Calculations on Al4BCP (space group Imma, No. 74) with r2SCAN yield a TD-DFT reflectivity R at λ = 58.4 nm of 8.2 %, a TD-DFT reflectivity R at λ = 30.4 nm of 0.28 %, a TDDFT absorption depth at 58.4 nm of 43.2 nm and a TDDFT absorption depth at 30.4 nm of 122.6 nm.
Calculations on Re2OsIr (space group P-6m2) with r2SCAN yield a TD-DFT reflectivity R at λ = 58.4 nm of 44.9 %, a TD-DFT reflectivity R at λ = 30.4 nm of 0.96 %, a TDDFT absorption depth at 58.4 nm of 3.6 nm and a TDDFT absorption depth at 30.4 nm of 22.3 nm.
Calculations on RaBeSiS4 (space group I-4, No. 82) with r2SCAN yield a TD-DFT reflectivity R at λ = 58.4 nm of 18.2 %, a TD-DFT reflectivity R at λ = 30.4 nm of 0.28 %, a TDDFT absorption depth at 58.4 nm of 10.5 nm, a TDDFT absorption depth at 30.4 nm of 172.5 nm and an optical penetration depth at 30.4 nm divided by that at 58.4 nm of 16.4.
Calculations on W3B2C2 (space group P63/mmc, No. 194) with r2SCAN yield a TD-DFT reflectivity R at λ = 58.4 nm of 44.8 %, a TD-DFT reflectivity R at λ = 30.4 nm of 0.54 %, a TDDFT absorption depth at 58.4 nm of 5.2 nm and a TDDFT absorption depth at 30.4 nm of 18.7 nm.
With r2SCAN, we obtain for CoSi3 (space group Im-3, No. 204) a TD-DFT reflectivity R at λ = 58.4 nm of 9.6 %, a TD-DFT reflectivity R at λ = 30.4 nm of 0.28 %, a TDDFT absorption depth at 58.4 nm of 28.5 nm and a TDDFT absorption depth at 30.4 nm of 71.8 nm.
Calculations on LiMgAsS4 (space group I-4, No. 82) with r2SCAN yield a TD-DFT reflectivity R at λ = 58.4 nm of 5.9 %, a TD-DFT reflectivity R at λ = 30.4 nm of 0.10 %, a TDDFT absorption depth at 58.4 nm of 22.6 nm, a TDDFT absorption depth at 30.4 nm of 336.6 nm and an optical penetration depth at 30.4 nm divided by that at 58.4 nm of 14.9.
With r2SCAN, we obtain for RuOs3B4 (space group P-6m2, No. 187) a TD-DFT reflectivity R at λ = 58.4 nm of 39.1 %, a TD-DFT reflectivity R at λ = 30.4 nm of 1.79 %, a TDDFT absorption depth at 58.4 nm of 4.4 nm and a TDDFT absorption depth at 30.4 nm of 19.9 nm.
Calculations on RuIr2 (space group Pnma, No. 62) with r2SCAN yield a TD-DFT reflectivity R at λ = 58.4 nm of 34.8 %, a TD-DFT reflectivity R at λ = 30.4 nm of 2.38 %, a TDDFT absorption depth at 58.4 nm of 3.3 nm and a TDDFT absorption depth at 30.4 nm of 15.1 nm.
Calculations on VS2 (vanadium disulfide) (space group I-42d, No. 122) with LDA yield a TD-DFT reflectivity R at λ = 58.4 nm of 9.6 %, a TD-DFT reflectivity R at λ = 30.4 nm of 0.06 %, a TDDFT absorption depth at 58.4 nm of 15.6 nm and a TDDFT absorption depth at 30.4 nm of 110.2 nm.
With r2SCAN, we obtain for marcasite FeS2 (space group Pnnm) a TD-DFT reflectivity R at λ = 58.4 nm of 34.1 %, a TD-DFT reflectivity R at λ = 30.4 nm of 0.67 %, a TDDFT absorption depth at 58.4 nm of 7.0 nm and a TDDFT absorption depth at 30.4 nm of 52.4 nm.
With LDA, we obtain for ReRuOs (space group Ama2, No. 40) a TD-DFT reflectivity R at λ = 58.4 nm of 41.5 %, a TD-DFT reflectivity R at λ = 30.4 nm of 0.64 %, a TDDFT absorption depth at 58.4 nm of 3.7 nm and a TDDFT absorption depth at 30.4 nm of 24.6 nm.
With r2SCAN, we obtain for Al2SiSeS4 (space group Imm2, No. 44) a TD-DFT reflectivity R at λ = 58.4 nm of 8.6 %, a TD-DFT reflectivity R at λ = 30.4 nm of 0.21 %, a TDDFT absorption depth at 58.4 nm of 22.3 nm and a TDDFT absorption depth at 30.4 nm of 370.3 nm.